Relaxed structures from a DFT study of Si on P's site at the P core of the perfect 60° dislocation in InP (F-43m)

They can include metastable forms and reference structures, such as a clean host or a free molecule. Learned potentials proposed many of the starting structures, and made any amorphous part.

The defect in the dipole's cell (In288P287Si, charge +2, net moment 1 μB), relaxed in r2SCAN:
576
Lattice="19.6787 -20.5315 -0.9592 23.5939 20.5315 0.4259 0 0 16.707" pbc="T T T"
P 25.76 -0.47 -0.33
In 19.084 -2.976 -0.053
P 16.736 -3.881 0.048
P 23.939 -3.846 -0.05
In 26.351 -2.987 -0.044
P 21.718 -7.256 0.127
P 29.092 -7.188 0.148
In 24.124 -6.407 0.1
P 31.576 -3.567 0.099
P 21.509 -17.531 0.21
In 23.958 -16.646 0.211
P 24.133 -14.084 0.228
In 26.575 -13.248 0.245
P 26.642 -10.666 0.202
In 21.782 -9.817 0.202
In 29.076 -9.798 0.231
In 16.927 -6.429 0.201
In 31.519 -6.222 0.201
In 12.08 -3.215 0.189
In 16.806 -16.688 0.267
P 16.953 -14.134 0.332
In 19.344 -13.243 0.261
P 19.383 -10.686 0.257
In 14.637 -9.885 0.393
P 14.579 -7.351 0.405
In 34.204 -2.891 0.412
P 12.248 -10.715 0.532
In 9.836 -6.563 0.626
P 42.135 -0.467 0.584
In 37.47 0.436 0.616
P 7.424 -7.296 0.746
P 9.782 -4.029 0.748
P 34.999 -0.414 0.696
P 38 2.957 0.768
In 5.36 -2.922 0.916
In 33.447 4.066 0.941
In 35.857 7.297 0.886
P 33.439 6.573 0.999
P 6.104 -0.434 1.109
In 1.305 0.47 1.113
P 31.089 3.188 1.07
In 31.025 10.705 1.097
In 8.628 0.42 1.186
P 9.223 2.923 1.198
In 28.664 7.364 1.174
P 28.628 9.893 1.201
P 11.773 6.283 1.285
P 26.316 6.43 1.305
In 14.197 7.225 1.344
P 14.209 9.833 1.27
P 21.485 9.814 1.345
In 16.647 10.678 1.334
In 23.883 10.694 1.306
P 16.725 13.259 1.332
P 23.95 13.252 1.341
In 26.341 14.155 1.29
In 11.797 3.667 1.356
In 26.452 3.885 1.361
P 19.115 6.392 1.395
In 21.522 7.254 1.376
In 19.171 14.094 1.368
P 19.399 16.656 1.434
P 26.55 16.709 1.383
In 21.855 17.545 1.437
P 16.86 2.964 1.478
P 24.111 2.964 1.479
In 19.277 3.832 1.491
P 14.886 -0.537 1.563
In 17.267 0.423 1.648
P 22.17 -0.46 1.747
P 29.318 -0.419 1.723
In 24.536 0.433 1.727
In 22.678 -2.986 2.015
In 31.419 0.862 2.023
P 20.293 -3.848 2.055
P 27.682 -3.802 2.08
In 15.495 -3.025 2.097
In 30.123 -2.892 2.126
P 25.378 -7.243 2.201
In 20.5 -6.401 2.209
In 27.8 -6.38 2.22
P 17.936 -17.574 2.346
In 20.349 -16.658 2.304
P 20.523 -14.1 2.344
In 22.937 -13.229 2.318
P 22.994 -10.665 2.293
P 30.278 -10.716 2.334
In 18.197 -9.825 2.349
In 25.415 -9.817 2.284
P 18.119 -7.274 2.292
P 32.731 -7.159 2.313
In 15.808 -13.25 2.431
P 13.175 -3.924 2.379
P 15.82 -10.711 2.469
In 13.354 -6.47 2.465
In 35.203 -6.386 2.458
P 35.391 -3.808 2.507
In 11.045 -9.894 2.624
In 37.908 -2.992 2.568
P 11.007 -7.373 2.693
P 38.564 -0.485 2.697
In 41.015 0.429 2.679
In 34.044 0.683 2.823
In 6.283 -6.438 2.861
In 8.772 -3.144 2.929
In 36.947 3.92 2.868
P 6.383 -3.897 2.98
P 34.555 3.165 3.006
P 37.012 6.448 2.96
In 32.258 7.383 3.101
P 2.479 -0.427 3.175
In 4.951 0.465 3.206
P 5.481 2.997 3.247
In 29.916 4.055 3.17
P 29.869 6.564 3.248
P 32.218 9.9 3.169
P 9.562 -0.715 3.286
In 7.983 3.805 3.295
P 8.105 6.384 3.294
In 27.445 10.729 3.303
In 13.006 10.752 3.344
P 13.149 2.869 3.449
P 15.457 6.385 3.447
In 10.563 7.204 3.364
In 25.115 7.283 3.397
P 17.864 9.818 3.427
P 25.069 9.834 3.387
In 20.285 10.672 3.435
P 27.483 13.27 3.363
In 22.78 14.115 3.439
P 27.646 3.015 3.456
In 15.571 3.809 3.539
P 22.736 6.398 3.467
In 17.884 7.246 3.476
P 20.365 13.236 3.453
P 23.014 16.672 3.513
In 25.432 17.593 3.484
In 13.604 0.31 3.582
P 20.517 2.97 3.598
In 22.9 3.844 3.555
P 18.528 -0.45 3.781
P 25.761 -0.468 3.849
In 20.913 0.429 3.792
In 28.079 0.504 3.774
P 23.939 -3.844 4.128
In 19.049 -2.969 4.109
In 26.351 -2.985 4.133
P 16.699 -3.874 4.205
P 21.718 -7.253 4.303
P 29.092 -7.19 4.326
In 24.124 -6.404 4.276
P 31.576 -3.568 4.276
P 21.518 -17.534 4.382
In 16.805 -16.687 4.441
In 23.971 -16.658 4.38
P 24.139 -14.093 4.402
In 26.582 -13.26 4.421
In 19.343 -13.239 4.434
P 19.384 -10.682 4.432
P 26.646 -10.675 4.379
In 21.781 -9.813 4.377
In 29.078 -9.801 4.411
In 16.91 -6.419 4.373
In 31.519 -6.223 4.378
P 11.447 -0.65 4.443
P 16.954 -14.135 4.506
In 14.62 -9.847 4.548
P 14.548 -7.308 4.54
In 12.071 -3.107 4.557
In 34.201 -2.891 4.587
P 12.239 -10.697 4.696
In 9.816 -6.612 4.811
P 42.158 -0.468 4.753
In 37.463 0.437 4.788
P 7.406 -7.326 4.932
P 34.993 -0.413 4.87
P 37.999 2.956 4.942
P 9.809 -4.119 4.97
In 5.358 -2.932 5.096
In 33.448 4.071 5.115
In 35.855 7.312 5.057
P 31.091 3.189 5.245
P 33.44 6.579 5.173
P 6.068 -0.449 5.307
In 1.341 0.463 5.27
In 31.012 10.685 5.276
In 8.587 0.406 5.36
P 9.222 2.91 5.388
In 28.658 7.355 5.35
P 14.21 9.833 5.448
P 28.617 9.88 5.379
In 11.798 3.636 5.507
In 26.447 3.88 5.538
P 11.776 6.269 5.462
P 26.31 6.424 5.482
In 14.193 7.224 5.519
P 21.488 9.817 5.522
In 16.648 10.679 5.511
In 23.886 10.695 5.482
P 16.727 13.26 5.509
P 23.953 13.252 5.518
In 19.174 14.096 5.544
In 26.344 14.153 5.467
P 19.119 6.398 5.572
In 21.525 7.257 5.553
P 19.405 16.658 5.609
P 26.55 16.704 5.56
In 21.864 17.547 5.609
P 14.94 -0.531 5.742
P 16.864 2.969 5.652
P 24.105 2.961 5.656
In 19.275 3.837 5.669
In 17.288 0.426 5.845
P 22.15 -0.459 5.918
P 29.322 -0.418 5.898
In 24.521 0.429 5.9
P 20.277 -3.845 6.215
In 22.664 -2.985 6.185
In 31.421 0.865 6.203
P 27.684 -3.802 6.256
In 15.512 -3.005 6.287
In 30.124 -2.892 6.303
P 25.378 -7.242 6.374
In 20.491 -6.398 6.38
In 27.801 -6.379 6.396
P 17.935 -17.576 6.517
In 20.348 -16.656 6.47
P 20.522 -14.1 6.515
In 22.935 -13.226 6.484
P 22.994 -10.663 6.465
P 30.278 -10.726 6.513
In 18.191 -9.823 6.521
In 25.414 -9.815 6.455
P 18.11 -7.272 6.46
P 32.729 -7.162 6.49
In 15.805 -13.243 6.598
P 15.811 -10.702 6.619
In 35.201 -6.388 6.634
P 13.234 -3.983 6.62
In 13.364 -6.506 6.652
P 35.388 -3.81 6.681
In 37.904 -2.993 6.738
In 11.045 -9.911 6.807
In 41.008 0.429 6.835
P 11.011 -7.399 6.877
P 38.559 -0.486 6.865
In 6.279 -6.442 7.041
In 34.047 0.684 7.002
In 36.947 3.922 7.041
In 8.771 -3.164 7.093
P 37.01 6.451 7.128
P 6.376 -3.904 7.167
P 34.556 3.167 7.181
In 29.915 4.05 7.346
In 32.256 7.374 7.278
P 32.216 9.888 7.347
P 2.466 -0.428 7.363
In 4.939 0.462 7.394
P 5.478 2.992 7.428
P 29.866 6.559 7.425
P 9.538 -0.727 7.504
In 7.982 3.791 7.473
P 8.106 6.374 7.476
In 10.566 7.189 7.539
In 13.004 10.748 7.522
In 27.442 10.725 7.481
P 27.478 13.265 7.543
P 13.142 2.854 7.617
P 27.645 3.012 7.631
P 15.454 6.377 7.622
P 22.734 6.396 7.645
In 25.113 7.281 7.575
P 17.862 9.814 7.604
P 25.066 9.831 7.565
In 20.283 10.669 7.611
P 20.364 13.234 7.629
In 22.779 14.113 7.614
In 13.568 0.288 7.705
In 15.563 3.798 7.709
In 22.898 3.843 7.733
In 17.879 7.242 7.651
P 23.014 16.67 7.689
In 25.433 17.591 7.661
P 20.515 2.969 7.776
In 28.077 0.501 7.947
P 18.535 -0.453 7.977
P 25.758 -0.47 8.019
In 20.916 0.43 7.979
P 23.935 -3.846 8.295
In 19.065 -2.972 8.289
In 26.348 -2.987 8.305
In 24.121 -6.406 8.448
P 16.72 -3.877 8.388
In 23.955 -16.639 8.543
In 21.779 -9.816 8.55
P 21.715 -7.255 8.473
P 29.092 -7.19 8.502
P 31.577 -3.568 8.453
P 21.506 -17.531 8.553
In 16.805 -16.689 8.613
P 24.131 -14.079 8.574
In 19.343 -13.244 8.608
In 26.575 -13.247 8.587
P 19.381 -10.686 8.603
P 26.642 -10.665 8.552
In 29.078 -9.802 8.585
In 16.916 -6.422 8.551
In 31.519 -6.223 8.555
P 11.437 -0.663 8.632
P 16.951 -14.135 8.674
In 14.631 -9.883 8.724
P 14.569 -7.353 8.711
In 12.069 -3.119 8.72
In 34.204 -2.891 8.764
P 12.245 -10.719 8.873
P 42.117 -0.468 8.921
In 9.818 -6.623 8.986
P 35 -0.414 9.047
In 37.472 0.436 8.964
P 7.407 -7.335 9.108
P 9.809 -4.128 9.148
P 37.999 2.958 9.117
In 35.856 7.294 9.235
In 5.351 -2.934 9.274
In 33.447 4.063 9.292
P 33.439 6.57 9.349
In 1.28 0.474 9.423
P 31.089 3.182 9.42
P 6.058 -0.45 9.507
In 28.657 7.351 9.527
In 31.012 10.677 9.452
In 8.6 0.384 9.582
P 9.213 2.893 9.583
P 11.774 6.245 9.643
P 14.206 9.824 9.625
P 28.615 9.876 9.556
In 26.338 14.148 9.643
In 11.789 3.604 9.675
In 26.448 3.879 9.714
P 19.112 6.387 9.749
P 26.309 6.423 9.659
In 14.187 7.213 9.693
In 21.518 7.251 9.73
P 21.482 9.811 9.699
In 16.643 10.673 9.686
In 23.88 10.69 9.659
P 23.946 13.248 9.695
P 16.722 13.255 9.685
In 19.167 14.092 9.719
P 26.544 16.699 9.74
P 16.851 2.953 9.829
P 24.107 2.96 9.832
In 19.265 3.825 9.846
P 19.391 16.654 9.782
In 21.844 17.543 9.776
P 14.885 -0.549 9.945
In 17.255 0.405 10.024
P 22.169 -0.463 10.091
P 29.318 -0.421 10.073
In 24.534 0.429 10.075
P 20.295 -3.852 10.391
P 27.68 -3.803 10.43
In 22.678 -2.989 10.361
In 31.422 0.856 10.373
P 25.375 -7.242 10.55
In 15.538 -3.006 10.467
In 30.121 -2.894 10.478
In 20.347 -16.66 10.65
P 22.99 -10.663 10.642
In 25.411 -9.815 10.632
P 18.12 -7.282 10.634
In 20.499 -6.404 10.557
In 27.798 -6.38 10.571
P 17.932 -17.574 10.695
P 20.52 -14.102 10.693
In 22.933 -13.227 10.665
P 30.276 -10.728 10.688
In 18.196 -9.832 10.697
P 32.729 -7.164 10.667
P 13.271 -4.042 10.742
In 15.809 -13.259 10.776
P 15.82 -10.722 10.799
In 13.376 -6.567 10.811
In 35.201 -6.389 10.811
P 35.389 -3.811 10.86
In 37.905 -2.993 10.919
In 11.047 -9.936 10.98
P 11.014 -7.424 11.048
P 38.561 -0.486 11.047
In 41.012 0.429 11.025
In 6.276 -6.454 11.213
In 34.047 0.681 11.177
In 36.947 3.917 11.22
P 6.373 -3.913 11.342
In 8.776 -3.207 11.275
P 37.011 6.445 11.31
P 34.554 3.163 11.359
P 2.378 -0.424 11.515
In 4.804 0.502 11.496
In 29.915 4.043 11.522
In 32.255 7.364 11.454
P 32.214 9.877 11.522
P 5.452 3.007 11.591
In 7.957 3.825 11.635
P 8.093 6.397 11.645
P 29.864 6.552 11.601
In 10.56 7.187 11.707
P 25.063 9.829 11.741
In 13.003 10.745 11.697
In 27.439 10.721 11.656
P 27.474 13.262 11.719
P 9.515 -0.765 11.813
P 13.122 2.83 11.821
P 27.644 3.009 11.808
P 15.444 6.364 11.8
P 22.732 6.395 11.82
In 17.873 7.233 11.828
In 25.112 7.279 11.751
P 17.855 9.806 11.78
In 20.277 10.663 11.787
P 20.353 13.228 11.805
In 22.767 14.108 11.789
In 25.393 17.587 11.821
In 15.562 3.787 11.89
In 22.9 3.843 11.908
P 22.984 16.665 11.86
In 13.699 0.318 12.009
P 20.517 2.967 11.95
P 18.562 -0.461 12.132
In 20.936 0.429 12.145
In 28.079 0.499 12.125
P 25.761 -0.472 12.199
P 23.938 -3.847 12.477
In 19.089 -2.976 12.464
In 26.351 -2.988 12.484
In 24.123 -6.407 12.628
P 16.748 -3.894 12.553
P 31.575 -3.568 12.629
P 21.506 -17.532 12.736
In 23.954 -16.649 12.728
P 26.64 -10.664 12.73
In 21.78 -9.817 12.73
P 21.716 -7.256 12.654
P 29.091 -7.189 12.677
In 16.929 -6.44 12.726
In 31.518 -6.223 12.73
In 16.806 -16.69 12.795
P 24.13 -14.085 12.755
In 19.343 -13.245 12.788
In 26.571 -13.246 12.77
P 19.381 -10.687 12.785
In 29.075 -9.8 12.759
P 11.501 -0.854 12.837
P 16.952 -14.136 12.859
In 14.637 -9.903 12.901
P 14.582 -7.373 12.884
In 12.118 -3.379 12.863
In 34.202 -2.891 12.941
P 12.244 -10.717 13.059
P 42.131 -0.468 13.111
In 37.468 0.435 13.144
In 9.815 -6.69 13.162
P 34.997 -0.414 13.225
P 7.396 -7.353 13.282
P 9.802 -4.193 13.319
P 37.999 2.955 13.296
In 5.293 -2.939 13.414
In 35.855 7.294 13.415
In 33.447 4.063 13.471
P 33.438 6.57 13.529
P 5.846 -0.419 13.608
In 1.302 0.471 13.634
P 31.089 3.184 13.6
In 31.006 10.659 13.626
In 8.256 0.452 13.654
P 9.15 2.889 13.731
In 28.655 7.344 13.702
P 28.608 9.868 13.732
P 11.759 6.242 13.818
P 26.306 6.419 13.835
P 14.202 9.818 13.801
In 23.878 10.689 13.835
In 26.326 14.146 13.815
In 11.75 3.607 13.865
In 26.447 3.875 13.891
P 19.114 6.392 13.925
In 14.181 7.205 13.871
In 21.521 7.253 13.907
P 21.481 9.812 13.875
In 16.641 10.669 13.864
P 23.937 13.246 13.87
P 16.721 13.252 13.862
In 19.167 14.09 13.898
P 26.498 16.699 13.903
P 16.865 2.956 14.006
P 24.106 2.957 14.008
In 19.278 3.835 14.021
P 19.395 16.653 13.964
In 21.85 17.544 13.964
P 15.001 -0.539 14.139
In 17.352 0.424 14.196
P 22.165 -0.463 14.273
P 29.32 -0.42 14.253
In 24.531 0.427 14.254
In 22.678 -2.988 14.543
P 20.294 -3.851 14.579
P 27.682 -3.803 14.609
In 15.593 -3.017 14.629
In 31.421 0.86 14.557
P 25.376 -7.242 14.729
In 20.501 -6.404 14.738
In 27.799 -6.379 14.749
In 30.123 -2.893 14.656
In 20.347 -16.658 14.833
In 22.934 -13.228 14.845
P 22.991 -10.664 14.821
In 25.412 -9.814 14.812
P 18.12 -7.281 14.82
P 32.729 -7.162 14.843
P 17.934 -17.575 14.876
P 20.521 -14.101 14.873
P 30.275 -10.721 14.863
In 18.196 -9.832 14.879
P 13.35 -4.103 14.921
In 15.809 -13.252 14.96
P 15.816 -10.712 14.993
In 13.405 -6.634 15.007
In 35.201 -6.388 14.988
P 35.389 -3.81 15.037
In 37.905 -2.993 15.097
In 11.045 -9.931 15.17
P 11.019 -7.413 15.242
Si 11.406 -0.82 15.176
P 38.561 -0.487 15.226
In 41.01 0.429 15.207
In 6.258 -6.467 15.38
In 8.675 -3.215 15.371
In 34.047 0.682 15.356
In 36.948 3.917 15.399
P 6.297 -3.924 15.487
P 34.555 3.164 15.538
P 37.012 6.445 15.489
In 32.255 7.369 15.634
P 9.262 -0.709 15.674
P 2.428 -0.425 15.726
In 29.914 4.049 15.701
P 32.214 9.885 15.702
In 4.876 0.49 15.773
P 5.46 3.007 15.782
In 7.96 3.819 15.818
P 8.094 6.394 15.826
P 29.865 6.558 15.779
In 27.436 10.716 15.833
In 10.556 7.198 15.885
In 25.113 7.278 15.928
P 25.061 9.827 15.918
In 13.003 10.748 15.873
P 27.46 13.255 15.891
P 13.118 2.848 15.999
P 27.644 3.011 15.986
P 15.445 6.365 15.976
P 22.733 6.395 15.998
In 17.875 7.234 16.005
P 17.857 9.808 15.958
In 20.279 10.665 15.965
P 20.358 13.23 15.983
In 22.773 14.11 15.969
P 23 16.668 16.046
In 25.415 17.59 16.02
In 13.657 0.316 16.121
P 20.52 2.968 16.128
In 15.573 3.787 16.068
In 22.902 3.843 16.085
P 18.562 -0.458 16.332
In 20.939 0.431 16.334
In 28.078 0.501 16.303
